## ZnHg3Se4 [P-43m, no. 215]
PBEsol results
directionally averaged lattice thermal conductivity κL at 300 K: 1.277 W m-1 K-1
isotropic average of the lattice thermal conductivity tensor at 300 K in the absence of isotopic disorder: 1.280 W m-1 K-1

## Rb2KAlF6 [P-3m1]
SevenNet-l3i5 (machine-learned potential) results
volume per atom: 22.5 Å3/atom

## Ge2N2S [I4/mmm]
r²SCAN results
lowest ω_opt(Γ) (< 0 if imaginary): -208.0 cm⁻¹

## Ti3HfZn4 [P4/mmm, no. 123]
r²SCAN results
formation energy: -0.23 eV atom⁻¹

## Pt8B3C [P4/mmm, no. 123]
WC results
density of states within about 0.4 eV of the Fermi energy: 0.333 states/eV per atom

## M'-YTaO4 [P2/c]
r²SCAN results
shortest Ta–neighbor distance in the first coordination shell: 1.867 Å
maximum first-shell bond length around tantalum: 2.211 Å

## HfTi3Cu2 [P4mm, no. 99]
PBEsol results
remark: without LO-TO splitting
highest Γ-point phonon frequency: 296 cm⁻¹

## Mg2Si [Fm-3m, no. 225], shear strain of +1.5% between the [001] and [110] directions
PBEsol results
E_strained − E_unstrained: 0.687 meV/atom
shear stress: 0.694 GPa

## ZnN6 [P21/c, no. 14], -0.75% [010] uniaxial strain
rVV10 results
remark: without LO-TO splitting
highest Γ-point phonon frequency: 2181 cm⁻¹

## WTlOBr4 [C2/m, no. 12]
r2SCAN+rVV10 results
remark: without LO-TO splitting
highest Γ-point phonon frequency: 458 cm⁻¹

## RbKAg2Te2 [P-3m1, no. 164]
MACE-MPA-0 (machine-learned potential) results
second-order elastic constant C44: 7.95 GPa
Poisson's ratio (Voigt–Reuss–Hill average): 0.259
polycrystalline longitudinal sound velocity: 2.790 km/s
vt (polycrystal): 1.591 km/s
Debye temperature from elastic constants: 161.2 K

## Ag2RuBr6 [R-3]
PBEsol+SOC results
maximum local spin moment: 0.980 μB
highest atom-resolved orbital moment mL in absolute value: 0.159 μB

## SbAsP6 [R3, no. 146]
BLYP+D3(BJ)+SOC results
volume per atom: 20.9 Å3/atom

## BaVNiP2 [I-4m2, no. 119]
r²SCAN results
volume per atom: 19.5 Å3/atom

## NaCa2TaO5 [Immm, no. 71]
r2SCAN+D3(BJ)-ATM results
effective mass of electrons: 1.58 m0

## IrPb [Cmcm, no. 63]
OFR2 results
density of states within about 0.4 eV of the Fermi energy: 0.589 states/eV per atom

## La4NiGa3 [Pmm2, no. 25]
r²SCAN results
lowest ω_opt(Γ) (< 0 if imaginary): -28.90 cm⁻¹

## K2GeCl6 [I4/m, no. 87]
WC results
remark: doubtful
direction-averaged hole mass mh (harmonic mean): 1.546 m0

## Hg2Be4S3Se3 [P3m1, no. 156]
HSE06 results
remark: without LO-TO splitting
highest Γ-point phonon frequency: 651 cm⁻¹

## V3Mo [Fm-3m, no. 225]
MS-PBEl results
volume per atom: 13.9 Å3/atom

## MoSiC2 [R3m]
PET-OMAD-S (machine-learned potential) results
remark: without LO-TO splitting
highest Γ-point phonon frequency: 779 cm⁻¹

## Ni3Ga [I4/mmm, no. 139]
HSE06 results
computed bandgap: 0.00 eV
experiment: Ni3Ga (Cu3Au type, Pm-3m): band gap 0 eV (a metal, no gap)

## BaAg3Si [I4mm]
PBEsol results
formation energy: -0.22 eV atom⁻¹

## V3Cr [P4/mmm, no. 123]
r²SCAN results
density of states within about 0.2 eV of the Fermi energy: 1.409 states/eV per atom
average Fermi velocity: 3.723 10⁵ m/s